Simulation summary

crystal	system	theory	remark	result
interface between SiO2 and Si(001)	Si dangling bond (backed by three Si, a model of the Pb1 centre) near the interface, 0.6 Å into the Si from interface 2, total charge 0, reaction: Si-H + NH3 → Si-NH2 + H2	HISS	one path at one site in one model; an end point may not be fully relaxed; more than one step, with one saddle converged; not checked against measurements	activation energy for the reverse reaction, Ea,r 1.73 eV
Cu2O(111) at zero adsorbate coverage	ligand transfer O* + SOCl2 → O-SOCl* + Cl*, which hands Cl to a top Cu atom (originally bonded to 1 O), 1.24 nm² cell	RPBE//r2SCAN+rVV10	not checked against measurements; a higher saddle may lie on the way; a lower path may exist; the path was followed in a higher electronic state; the saddle covers only a later part of the step; the saddle covers only part of the step; the saddle may be that of another motion	backward reaction barrier 0.95 eV
normal Ga-O bond near the interface of a-Al2O3 on a-In3GaZn2O8	0.4 Å into the amorphous Al2O3 from interface 1, total charge 0, reaction: Ga-O + H2O → Ga-OH + H-O	r²SCAN	one path at one site in one model; may include a change elsewhere in the stack; the products have a lower arrangement; not checked against measurements	activation energy for the reverse reaction, Ea,r 0.04 eV; reaction energy 0.89 eV
amorphous InGaZnO4 surface bearing 6.9 OH per square nanometre	etch step *Ga + *OH + HF(g) + HF(g) → *Ga-F + HF(g) + H2O(g) (HF turning OH into H2O, with a second HF as the proton's relay, with its F going to Ga), 1.16 nm² cell	RPBE//r2SCAN+rVV10	not checked against measurements; a barrierless path may exist; a higher saddle may lie on the way; one patch of a glass that a learned potential made; the product is barely a minimum; the saddle covers only a later part of the step; the saddle covers only part of the step; the surface is metastable, as it has a lower form	reverse activation energy from the adsorbed products 0.07 eV
fluorinated wz-ZnO(10-10), 11.9 F nm⁻²	ligand transfer F* + Al(C2H5)3 → C2H5* + AlF(C2H5)2, which hands C2H5 to a top Zn atom (originally bonded to 4 F and 1 O), 1.34 nm² cell	HSE06-D3(BJ)//r2SCAN+rVV10	r2SCAN+rVV10 missed its lab check on barriers; a higher saddle may lie on the way; a lower path may exist; its electronic state is in doubt; the surface is metastable, as it has a lower form	reverse activation energy from the adsorbed products 1.04 eV; largest cumulative energy rise from any state to a later one on the reaction and desorption pathway 1.71 eV
a regular Si-O bond near the interface of amorphous HfO2 on amorphous SiO2	1.3 Å into the amorphous SiO2 from interface 1, total charge 0, reaction: Si-O + H2 → Si-H + H-O	HISS	one path at one site in one model; the products have a lower arrangement; not checked against measurements	activation energy for the reverse reaction, Ea,r 1.08 eV; reaction energy 3.08 eV
InP(100)-(2×2), ending in P dimers with one H each	etch step *In + *PH2 + HF(g) → *In-F + PH3(g) (HF turning PH2 into PH3; once the site has reacted with 1 HF), 1.39 nm² cell	rev-vdW-DF2//r2SCAN+rVV10	not checked against measurements; a spin crossing wasn't calculated; the product is barely a minimum	reverse activation energy from the adsorbed products 0.02 eV
uncovered monoclinic HfO2 (001)	etch step *OH + *OH → *O + H2O(g) (H2O forming from OH and a neighbouring OH; once the site has reacted with 2 HBr), 1.06 nm² cell	ωB97M-V//r2SCAN+rVV10	not checked against measurements; the initial surface may have a lower form; the product is barely a minimum; the surface is metastable, as it has a lower form	reverse activation energy from the adsorbed products 0.02 eV
trivalent silicon defect bonded to three oxygen atoms near the interface of SiO2 on the polar faces of 4H-SiC	4.6 Å into the amorphous SiO2 from interface 1, the Si face, (0001), of 4H-SiC against SiO2, total charge 0, reaction: Si• + NH3 → Si-NH2 + H	r2SCAN+rVV10	one path at one site in one model; the bonds that change differ from those named; not checked against measurements	activation energy for the reverse reaction, Ea,r 0.41 eV
H-terminated Si(001)-(2×1) except at the reaction site	reaction SiH2CH3* + H* → SiH2* + CH4(g) (elimination from an adsorbed fragment; the group's CH3 leaves with the other site's H) at the two atoms of one dimer (Ge-SiH2CH3 and Ge-H), 2.36 nm² cell	HSE06-D3(BJ)//r2SCAN+rVV10	not checked against measurements; the path's product lies well above the lowest	reverse activation energy from the adsorbed products 0.91 eV
H-terminated Si(100)-(2×1) (one H per dimer atom)	etch step (*Si)SiBr3 → *SiBr + SiBr2(g) (SiBr2 leaving; once the site has reacted with 2 HBr), 1.18 nm² cell	HSE06-D3(BJ)//r2SCAN+rVV10 with a CCSD(T) cluster correction	r2SCAN+rVV10 missed its lab check on barriers; may include the relief of strain in an etched pit; the saddle may be that of another motion	reverse activation energy relative to the adsorbed products 0.15 eV
trivalent silicon defect (neighbors: 2 Ge + 1 Si) near the interface of Si-lattice-matched strained Si0.75Ge0.25(001) with a HfO2-on-SiO2 dielectric	0.6 Å into the Si0.75Ge0.25 from interface 4, the lower (001) face of Si0.75Ge0.25 against SiO2, total charge 0, reaction: Si-H → bare Si + H on a nearby anion	r²SCAN	one path at one site in one model; the products have a lower arrangement; the same calculation in HSE06 missed its lab check	activation energy for the reverse reaction, Ea,r 0.38 eV; reaction energy 1.94 eV